Computed values

Within PBEsol on HSE06 geometries, a defect pair of substitutional Sn and a Co interstitial defect in diamond cubic elemental silicon (space group Fd-3m) (charge +1, spin 1, about C2v symmetry, nucleus: Co with 9 Si at 2.40 to 2.77 Å and 1 Sn at 2.85 Å, part of the defect and with the most spin) (remark: transition-metal guests' couplings missed their lab check; the orbital term is left out, and may be large) is found to have an isotropic ⁵⁹Co hyperfine coupling a of -84.1 MHz and an axial ⁵⁹Co hyperfine coupling b (A∥ = a + 2b) of -3.67 MHz.
Within r2SCAN+rVV10, the reaction P=O + HCl → P(Cl)-OH of one molecule with one P=O bond in amorphous phosphosilicate with a 1:8 phosphorus-to-silicon atom ratio (represented by Si32P4O74) (at one 1.45 Å bond picked as typical, with the attacked P bonded to O at 1.45, O at 1.57, O at 1.58 and O at 1.58 Å, and the double bond's O to 1 P, in the product) (remark: the glass is a bond-switching model) is found to have a distance from the attacked P to the double bond's O of 1.62 Å, a distance from the attacked P to the molecule's Cl of 2.06 Å, a distance from the molecule's Cl to the transferred H of 2.36 Å and a distance from the double bond's O to the transferred H of 0.98 Å.
Within LAK on r2SCAN geometries, a Zn atom (bonded to 4 O; 2.43 Å from the defect) at an O vacancy holding two H (charge +2; as one H on metal and a hydroxyl; the missing O was bonded to 1 In and 3 Zn; nearest metals In at 1.9 Å, Zn at 2.2 Å, Zn at 2.2 Å, Zn at 2.3 Å and In at 3.3 Å) in a-In-Zn-O (cation ratio In:Zn = 1:3) (remark: such values missed their lab check; a learned potential made the glass) is found to have a quadrupole coupling C_Q of ⁶⁷Zn of -18.6 MHz.
the gas-phase dissociation SiH2(SMe)⁺ → SiH2 + SMe⁺ (rearranged) was studied in ωB97M-V//ωB97X-D3(BJ) (remark: not checked against measurements), where its dissociation energy at 0 K equals 3.60 eV.
The etch step *OH + *OH → *O + H2O(g) (H2O forming from OH and a neighbouring OH; once the site has reacted with 2 HCl) on pristine (111) facet of bixbyite-phase Y2O3 (1.94 nm² surface cell) was studied in transition-state theory on rev-vdW-DF2//r2SCAN+rVV10 (remark: not checked against measurements; the initial surface may have a lower form; the products lie above the transition state; the saddle may be that of another motion), where its log10 of the rate constant of crossing the barrier in s⁻¹ (25 °C) equals -22.0, its log10 of the rate constant of crossing the barrier in s⁻¹ (250 °C) equals -6.7 and its log10 of the rate constant of crossing the barrier in s⁻¹ (600 °C) equals 1.3.
Within PBEsol on rescaled r2SCAN geometries, a F interstitial defect in N2TaTi (space group I4_1/amd) (energetically most favorable site, F supplied by HF precursor, H2 given off) (remark: not checked against measurements; the real crystal is probably full of vacancies, unlike this ideal one) is found to have a solution energy (without zero-point energy) of 4.94 eV and a solution energy (with zero-point energy from r2SCAN) of 4.90 eV.
A defect pair of B incorporated on the Si sublattice and C incorporated on the N sublattice in β-trisilicon tetranitride (3-fold Si-coordinated N site, mean distance 1.73 Å, total magnetic moment 1 μB for q = +1 and 0 μB for q = 0) was studied in r²SCAN (remark: other motions may carry the capture; from an extrapolated curve; such barriers missed their lab check, and real ones can be far lower), where its Marcus capture barrier (electron capture at charge +1) equals 1.12 eV.
Within HSE06, a defect pair of C incorporated on the O sublattice and Zr incorporated on the Hf sublattice in monoclinic hafnium(IV) oxide (charge +3, spin 1/2, on the O site with 3 Hf at a mean 2.08 Å, about C1 symmetry, nucleus: Hf with 7 O at 2.07 to 2.20 Å, 2.91 Å from the atom with the most spin) is found to have a net spin on the atom (in its Voronoi cell) of 0.008 electrons, a net p spin on the atom (in its PAW sphere) of 0.001 electrons and a net d spin on the atom (in its PAW sphere) of 0.006 electrons.